Simulation summary

Task: estimate the PBE+U result for MnNi₃Cs₂F₁₂ (R-3m, #166).
Answer: cell parameter a 7.329 angstrom and lattice constant c 18.33 angstrom